## Gd$_2$SnO$_5$ in C2/m, no. 12
r2SCAN+rVV10 results
volume: 14.2 Å³ per atom

## Mo4Ir5Ge in Pmma
r2SCAN results
volume: 14.6 Å³ per atom

## Fe4Co8Al3P in Pm-3m
r2SCAN results
volume: 11.2 Å³ per atom

## φ-Mn$_3$Al$_{10}$
r2SCAN results
volume: 14.8 Å³ per atom